{"compound": "Bi2AlGaO6 (bismuth aluminum gallium oxide)", "space_group": "R3, No. 146", "method": "MACE-MPA-0 (machine-learned potential)", "E_f [eV atom⁻¹]": -1.94}